First-principles data

Crystal & Space group & System & experiment & Theory & Result \\
\hline
MnMo & Pm-3m & - & - & LDA & V/N 12.6 Å³/atom \\
nickel thioindate thiospinel & - & - & - & PBEsol & elastic stiffness coefficient c$_{44}$ 32.35 GPa; maximum local spin moment 0.724 Bohr magnetons; ν$_{H}$ 0.330; polycrystalline longitudinal elastic wave velocity v$_{l}$ 4.551 km s⁻¹; aggregate shear-wave velocity V$_{S}$ 2.291 km s⁻¹; elastic Debye temperature θ$_{D}$ 282.2 K \\
Ni$_{8}$As$_{6}$BiSb & Fmm2 & [001] axis strained uniaxially by -3% & - & SevenNet-l3i5 (machine-learned potential) & E(ε) − E(0) 3.317 meV atom⁻¹; axial stress under uniaxial loading (tensile positive) -2.298 GPa \\
Sr$_{2}$NbTiO$_{6}$ & P4/mmm & under 3 GPa & - & PBEsol & V/N 12.2 Å³/atom \\
HfTaGeO6 & Imm2 & - & - & PBEsol & V/N 10.2 Å³/atom \\
Mn2NiAg & P4/mmm & - & - & PET-OMat-S (machine-learned potential) & V/N 14.3 Å³/atom \\
Ru$_{2}$CoNiAl$_{4}$ & Cmmm & under biaxial strain of -2% in the (001) plane & - & r2SCAN & density of states N(E) averaged over approximately E$_{F}$ ± 0.2 eV 0.441 states/eV per atom; E(ε) − E(0) 12.01 meV atom⁻¹; mean in-plane stress (negative in compression) -7.633 GPa \\
LiCl (lithium chloride) & F-43m & - & LiCl (rock-salt, Fm-3m): band gap = 9.5 eV (approximate) & B3LYP & computed smallest valence-to-conduction band gap at the same k-point 7.772 eV \\
KFeAs$_{3}$O$_{9}$ & R3 & - & - & PBE+U & a-axis lattice constant 10.85 Å; c lattice constant 7.471 Å \\
ordered Hf$_{0.25}$Ti$_{0.75}$Si & Pmmm & under 7.5 GPa & - & LDA & V/N 13.9 Å³/atom \\
InGaAlAs$_{3}$ & P3m1 & - & - & PBE & bulk modulus 58 GPa \\
ordered AlSb$_{0.25}$As$_{0.75}$ & P-43m & under biaxial strain of +1.5% in the (001) plane & - & HSE06@PBE & computed smallest valence-to-conduction band gap at the same k-point 1.237 eV \\